Formula	Case	Functional	Remark	Result
Al2O3/4H-SiC(0001) interface with one nearby Si atom replaced by C	3.4 Å into the 4H-SiC from interface 1, the Si face, (0001), of 4H-SiC against Al2O3, at a site bonded to 4 C	HSE06 hybrid DFT	one site in one model	total spin magnetization in charge state +1 1 μB; nearest-neighbour distance of the C atom (C–C), q = +1 1.518 Å; IAO partial charge on C (charge state +1) 0.19 e; peak single-atom spin from Hirshfeld population analysis, on C, in the +1 charge state 0.52 μB
low quartz (SiO2)	complex of a C-for-Si substitution and a Hf-for-Si substitution, charge +1, spin 1/2, about C1 symmetry, nucleus: Si with 4 O at 1.60 to 1.62 Å, 3.38 Å from the atom with the most spin	DD-PBE0 on HSE06 geometries	-	net unpaired spin inside the atomic Voronoi polyhedron -0.001 electrons